Computed values

CaAsS₃ (space group #148) by r²SCAN+D3(BJ) -> volume 24.7 Å³/atom
Ta₂Y₃N₅O₂ (space group #139), at p = 5 GPa by rMS-RPBEl -> volume 13.1 Å³/atom
Sn₂ZrHf₅Ge (space group #38), [010] axis strained uniaxially by +1.2% by DFT (PBEsol) -> volume 20.9 Å³/atom
CoScC₂ (space group #129) by r2SCAN meta-GGA -> volume 10.0 Å³/atom
GaMnGe (space group #129), FM by DFT (PBEsol) -> volume 14.5 Å³/atom
Co2Cu3In5 (space group P3m1) by DFT (PBEsol) -> volume 17.0 Å³/atom
Pd7Cu2 (space group C2/m) by HSE06 hybrid DFT -> volume 14.3 Å³/atom
Ni₂WSi₃ (space group #160) by r2SCAN meta-GGA -> volume 13.6 Å³/atom
ZrPt₃TeSe₇ (space group #156), at p = 2 GPa by GFN1-xTB (tight binding) -> volume 19.7 Å³/atom
CuRu₃Y₂ (space group #166) by DFT (PBEsol) -> volume 16.9 Å³/atom
KAuCdS2 (space group P2/c), +0.5% uniaxial strain along [100] by HSE06 hybrid DFT -> volume 27.1 Å³/atom
Pb₄CdS₃Se₂ (space group #139) by HSE06 hybrid DFT -> volume 27.0 Å³/atom